{"formula": "tetragonal LaMgSb₂", "sg": "P4/nmm", "xc": "r2SCAN+rVV10", "DOS(EF) [per eV per atom]": 0.35}
{"formula": "monoclinic Ba₂Sn₃Bi₂", "sg": "C2/m", "xc": "r2SCAN+rVV10", "DOS(EF) [per eV per atom]": 0.50}
{"formula": "monoclinic BaPt₂Al₃", "sg": "C2/m", "xc": "r2SCAN", "DOS(EF) [per eV per atom]": 0.38}
{"formula": "monoclinic V₃RuIr₆", "sg": "P2₁/m", "xc": "r2SCAN", "DOS(EF) [per eV per atom]": 0.55}